Simulation summary

Compound; Case; Functional; Si–C interatomic distance (central atom to ligand) [Å]; Shortest centre–ligand Si–O bond distance [Å]; Longest Si–O distance from the central atom to a ligand [Å]; Smallest carbon–silicon–carbon angle [degrees]; Largest C–Si–C bond angle [degrees]; Minimum C-Si-O angle [degrees]
gaseous SiMe3(hfac); name: (hexafluoroacetylacetonato)trimethylsilane; ωB97X-D3(BJ); 1.859; 1.707; 3.239; 111; 114; 75